Nb on Hf's site in monoclinic HfO2 (P21/c) (net spin 1 μB at charge 0 and 2 μB at charge -1) was studied in HISS (remark: such barriers missed their lab check, and real ones can be far lower), where its ΔEb for electron capture, q = 0 (classical, from potential energy curves along the configuration coordinate) equals 0.07 eV and its Marcus activation energy for electron capture by the defect in charge state 0 equals 0.07 eV. The point defect O_i in alpha-Al2O3 (net spin 0 μB at charge 0 and 1 μB at charge -1) was studied in HSE (remark: one charge is never the lowest (negative U); from an extrapolated curve; such barriers missed their lab check, and real ones can be far lower), where its ΔEb for electron capture, q = 0 (classical, from potential energy curves along the configuration coordinate) equals 0.07 eV, its Marcus activation energy for electron capture by the defect in charge state 0 equals 0.01 eV and its activation barrier for capture of a hole at charge -1, Marcus model equals 0.04 eV. Within HSE, the point defect V_Ga in beta-Ga2O3 (on the Ga site with 4 O neighbours at a mean 1.84 Å, net spin 2 μB at charge +1 and 1 μB at charge 0) (remark: the same atoms are lower as another defect; one charge is never the lowest (negative U); from an extrapolated curve; such barriers missed their lab check, and real ones can be far lower) is found to have a ΔEb for electron capture, q = +1 (classical, from potential energy curves along the configuration coordinate) of 0.28 eV. Within HISS, the point defect P_O in bixbyite In2O3 (net spin 1 μB at charge +4 and 0 μB at charge +3) (remark: it has rearranged away from the named sites; one charge is never the lowest (negative U); one vibration describes it poorly; from an extrapolated curve; such barriers missed their lab check, and real ones can be far lower) is found to have a ΔEb for electron capture, q = +4 (classical, from potential energy curves along the configuration coordinate) of 0.30 eV. Within HSE, interstitial Ir in beta-Si3N4 (P63/m) (net spin 1 μB at charge +2 and 2 μB at charge +1) (remark: a lower electronic state was found; the carrier changes its orbital on the way; from an extrapolated curve; such barriers missed their lab check, and real ones can be far lower) is found to have a classical barrier to hole trapping by the defect in charge state +1, from configuration-coordinate curves of 0.03 eV. Within DD-r2SCAN, Se on O's site in InGaZnO4 (P2/m) (with its cations ordered, on the O site with 1 Ga + 3 In neighbours at a mean 2.15 Å, net spin 0 μB at charge +4 and 1 μB at charge +3) (remark: it has rearranged away from the named sites; one charge is never the lowest (negative U); an unsure charge correction; such barriers missed their lab check, and real ones can be far lower) is found to have a classical barrier to hole trapping by the defect in charge state +3, from configuration-coordinate curves of 0.00 eV. Within HISS, the point defect Rh_i in 4H-SiC (net spin 1 μB at charge +2 and 2 μB at charge +1) (remark: the spin is unsure; the carrier changes its orbital on the way; from an extrapolated curve; such barriers missed their lab check, and real ones can be far lower) is found to have a classical barrier to hole trapping by the defect in charge state +1, from configuration-coordinate curves of 0.31 eV. The point defect Pt_Hf in HfZrO4 (Pc) (net spin 1 μB at charge -3 and 0 μB at charge -4) was studied in r²SCAN (remark: it has rearranged away from the named sites; one charge is never the lowest (negative U); one vibration describes it poorly; the host also self-traps holes; such barriers missed their lab check, and real ones can be far lower), where its classical barrier to hole trapping by the defect in charge state -4, from configuration-coordinate curves equals 1.31 eV and its activation barrier for capture of a hole at charge -4, Marcus model equals 0.41 eV. As on Si's site next to Se on Si's site in diamond cubic Si (Fd-3m) (net spin 0 μB at charge +1 and 1 μB at charge 0) was studied in HISS (remark: from an extrapolated curve; such barriers missed their lab check, and real ones can be far lower), where its ΔEb for electron capture, q = +1 (classical, from potential energy curves along the configuration coordinate) equals 0.08 eV. Within DD-r2SCAN, the point defect Ir_Si in low quartz (SiO2) (net spin 1 μB at charge -2 and 2 μB at charge -3, in a metastable form at charge -2) (remark: a lower electronic state was found; the spin is unsure; an unsure charge correction; such barriers missed their lab check, and real ones can be far lower) is found to have a ΔEb for electron capture, q = -2 (classical, from potential energy curves along the configuration coordinate) of 0.09 eV and a Marcus activation energy for electron capture by the defect in charge state -2 of 0.14 eV. The point defect Fe_Ge in Ge (net spin 5 μB at charge -1 and 4 μB at charge -2) was studied in r²SCAN (remark: one charge would lose its carrier to a band; such barriers missed their lab check, and real ones can be far lower), where its ΔEb for electron capture, q = -1 (classical, from potential energy curves along the configuration coordinate) equals 0.05 eV, its Marcus activation energy for electron capture by the defect in charge state -1 equals 0.05 eV, its classical barrier to hole trapping by the defect in charge state -2, from configuration-coordinate curves equals 1.12 eV and its activation barrier for capture of a hole at charge -2, Marcus model equals 0.99 eV. The point defect Ru_i in GaN (net spin 0 μB at charge +2 and 1 μB at charge +1) was studied in HISS (remark: one charge is never the lowest (negative U); from an extrapolated curve; such barriers missed their lab check, and real ones can be far lower), where its ΔEb for electron capture, q = +2 (classical, from potential energy curves along the configuration coordinate) equals 0.01 eV. Within HSE, the point defect Ru_Ga in GaP (net spin 2 μB at charge -1 and 3 μB at charge -2) (remark: the spin is unsure; such barriers missed their lab check, and real ones can be far lower) is found to have a ΔEb for electron capture, q = -1 (classical, from potential energy curves along the configuration coordinate) of 0.09 eV and a Marcus activation energy for electron capture by the defect in charge state -1 of 0.08 eV. Within r²SCAN, the point defect O_N in cubic BN (net spin 1 μB at charge 0 and 0 μB at charge -1) (remark: one charge is never the lowest (negative U); such barriers missed their lab check, and real ones can be far lower) is found to have a ΔEb for electron capture, q = 0 (classical, from potential energy curves along the configuration coordinate) of 0.45 eV. The point defect V_La in A-type La2O3 (net spin 1 μB at charge -2 and 0 μB at charge -3) was studied in HISS (remark: one charge is never the lowest (negative U); such barriers missed their lab check, and real ones can be far lower), where its ΔEb for electron capture, q = -2 (classical, from potential energy curves along the configuration coordinate) equals 1.32 eV. Ru on Zr's site in monoclinic ZrO2 (P21/c) (net spin 1 μB at charge -3 and 0 μB at charge -4, in a metastable form at charge -4) was studied in DD-r2SCAN (remark: one charge is never the lowest (negative U); it has rearranged away from the named sites; such barriers missed their lab check, and real ones can be far lower), where its ΔEb for electron capture, q = -3 (classical, from potential energy curves along the configuration coordinate) equals 0.08 eV and its Marcus activation energy for electron capture by the defect in charge state -3 equals 0.06 eV.